Task: estimate the transition-state theory on rev-vdW-DF2//r2SCAN+rVV10 (no better than guessing on published processes) result for the initial uptake of tricarbonyl(2,3-dimethylbutadiene)ruthenium after the inhibitor (dimethylamino)trimethylsilane (100 Pa; a full layer wherever it stays) on clean Ru(0001) vs. a-Si3N4 bearing 4.3 NH2/nm² and 4.3 NH/nm² (precursor supplied at 10 Pa) (remark: this method missed its lab check on sticking probabilities; first steps on ideal surfaces, not a film's selectivity; one patch of a glass that a learned potential made; the slab has a lower form; this approach missed its lab check on selectivity; uptake on Ru(0001) is rough).
Answer: decadic logarithm of the uptake rate ratio r(Ru(0001))/r(Si3N4) at 150 °C -0.2, decadic logarithm of the uptake rate ratio r(Ru(0001))/r(Si3N4) at 250 °C -0.6 and decadic logarithm of the uptake rate ratio r(Ru(0001))/r(Si3N4) at 350 °C -0.9

Q: What does r2SCAN+rVV10 give for the reaction NH2* + aniline → NHPh* + NH3 (surface group's replacement) on β-Si3N4(10-10) with respective NH2 and NH surface densities of 4.5 and 4.5 nm⁻² (1.32 nm² surface cell)?
A: The ΔZPE‡ relative to the adsorbed pre-reaction complex is -0.01 eV, the ZPE correction to the TS energy (relative to separated reactants) is 0.01 eV, the vibrational zero-point contribution to the adsorption energy ΔE_ads in the pre-reaction complex is 0.01 eV and the zero-point energy correction to the reaction energy (separated reactants to separated products) is -0.08 eV.

Task: estimate the r2SCAN on r2SCAN+rVV10 geometries result for the adsorbed product of the step O-HfBr3* + H2S → O-HfBr2(SH)* + HBr (earlier: HfBr4 binds at O-H and loses Br as HBr) on α-cristobalite SiO2(101) slab with single (Q3) silanols at a coverage of 4.9 nm⁻² (at a coverage of 0.61/nm²) (remark: the product may have lower forms).
Answer: vacuum level (VL) shift due to the adsorbate, referenced to the adsorbate-free surface 0.46 eV

Q: What does r2SCAN+rVV10 give for the reaction Si3H8(g) → SiH(SiH3)2* + H* (dissociative adsorption) at the two atoms of one dimer (bare Si and bare Si) on otherwise passivated Si(001)-(2×1):Cl surface (2.36 nm² surface cell) (remark: this method missed its lab check on barriers)?
A: The forward barrier from the adsorbed state is 0.23 eV, the saddle-point energy relative to the reactant asymptote is -0.53 eV, the reverse activation energy is 2.06 eV and the overall ΔE‡ (greatest rise from any state to any that follows it) is 0.23 eV.